{"compound": "ordered BeSiP0.5Sb1.5", "space_group": "C2, #5", "system": "constrained to the Be2Si2PAs3 lattice", "method": "HSE12s", "calculated lowest direct band-gap energy E_dir [eV]": 0.748}
{"compound": "ZrSrAs2O8", "space_group": "C2/m, #12", "system": "under 4 GPa pressure", "method": "revPBE0", "calculated lowest direct band-gap energy E_dir [eV]": 6.359}
{"compound": "double perovskite MgBa2TeO6", "method": "rSCAN", "calculated lowest direct band-gap energy E_dir [eV]": 3.005}
{"compound": "Cd2GeS4", "space_group": "I-4, #82", "method": "RS-DDH", "calculated lowest direct band-gap energy E_dir [eV]": 3.054}
{"compound": "ZnSiN2 (zinc silicon nitride)", "space_group": "I-42d, #122", "system": "(110) plane strained biaxially by +2%, remaining dimensions unchanged", "method": "GAM", "calculated lowest direct band-gap energy E_dir [eV]": 3.522}
{"compound": "YBaNO", "space_group": "P4/mmm, #123", "method": "HSE06", "calculated lowest direct band-gap energy E_dir [eV]": 0.915}
{"compound": "ordered Hf0.5Ti1.5SiC3", "space_group": "P3m1, #156", "system": "(0001) plane strained biaxially by +1.5%, remaining dimensions unchanged", "method": "HSE06", "calculated lowest direct band-gap energy E_dir [eV]": 1.612}
{"compound": "ordered MgSn0.5Ge0.5S3", "space_group": "R3, #146", "method": "DD-PBE0", "calculated lowest direct band-gap energy E_dir [eV]": 2.074}
{"compound": "CdCu2GeSe3Te", "space_group": "Cm, #8", "method": "LAK", "calculated lowest direct band-gap energy E_dir [eV]": 0.362}
{"compound": "ordered MgS0.8Te0.2", "space_group": "I-4m2, #119", "system": "(001) biaxial strain, ε = -2%", "method": "HSE06", "calculated lowest direct band-gap energy E_dir [eV]": 2.733}
{"compound": "GaLiGe", "space_group": "F-43m, #216", "method": "r2SCAN", "calculated lowest direct band-gap energy E_dir [eV]": 0.437}
{"compound": "Sn2SrS3", "space_group": "P-3m1, #164", "method": "SCAN", "calculated lowest direct band-gap energy E_dir [eV]": 0.766}